Calculated properties

Calculations on the (10-10) face of trigonal Na6OTe2 (space group P-3m1) (thickness t = 11.8 Å) with PBEsol yield a computed energy gap of 1.27 eV.
Calculations on the (110) face of tetragonal InRu4Hf5 (space group P4/mmm) (thickness t = 9.0 Å) with PBEsol yield a WF of 4.38 eV.
With r2SCAN+SOC, we obtain for tetragonal AlGa2Ta (space group I4/mmm) a volume of 15.5 A^3/atom.
Calculations on the (010) face of monoclinic Ga4InNAs4 (space group Cm) (thickness t = 7.8 Å) with HISS+SOC yield a computed energy gap of 2.06 eV.
Calculations on the (110) face of tetragonal Au3Ni (space group P4/mmm) (thickness t = 4.1 Å) with HSE03 yield a density of states within about 0.2 eV of the Fermi energy of 0.339 states/eV per atom, a spin polarization near E_F of -3.96 % and a max. atomic spin moment m_s of 0.990 μB.
Calculations on Te substituting for As (site 1 of 3) in In5Al3P5As3 (space group P3m1) (1 in 9) with PBEsol yield a computed largest gap near E_F of 0.450 eV and a computed E_gap (HOMO-LUMO) of 0.000 eV.
Calculations on Ga substituting for Hg (GaHg) in tetragonal HgCu2I4 (space group P-42m) (substituted fraction x = 1/4) with r2SCAN+D4 yield a total magnetization of the cell of 0.926 μB and a max. atomic spin moment m_s of 0.222 μB.
Calculations on Zn substituting for Ga (ZnGa) (site 3 of 4) in monoclinic Ga4InP4As (space group Cm) (substituted fraction x = 1/12) with r²SCAN yield a substitutional energy of 0.94 eV.